Computed values

With PBEsol on HSE06 geometries, we obtain for the Ca-Zr pair (Ca_{Al}–Zr_{Al}) in aluminium nitride (charge -1, spin 1/2, about Cs symmetry, nucleus: Al with 4 N at 1.89 to 1.90 Å, 5.29 Å from the atom with the most spin) a ²⁷Al CQ of 2.01 MHz and a site spin magnetisation (Voronoi-cell integration) of 0.003 electrons.